Simulation summary

| Formula | Symmetry | System | Method | Remark | Si-29 contact hyperfine constant [MHz] | Anisotropic ²⁹Si hyperfine constant b (A∥ = a + 2b) [MHz] |
|---|---|---|---|---|---|---|
| 4H-SiC | P6$_3$mc, hexagonal | point defect $\mathrm{Hg_{Si}}$, 4H polytype, charge -1, spin 1/2, on the hexagonal site of Si, about C1 symmetry, nucleus: Si with 4 C at 1.85 to 1.89 Å, 1.85 Å from the atom with the most spin | DD-PBE0 on HSE06 geometries | rough, as it's sensitive to the k-mesh; the isotropic part lacks core polarization | 23.5 | -0.99 |
| diamond cubic Si | Fd$\bar{3}$m, cubic | $\mathrm{S_{Si}}$–$\mathrm{Au_{Si}}$, charge 0, spin 1/2, about Cs symmetry, nucleus: Si with 4 Si at 2.35 to 2.36 Å, 5.86 Å from the atom with the most spin, mean of 2 alike | PBEsol on HSE06 geometries | the isotropic part lacks core polarization | -7.39 | -1.96 |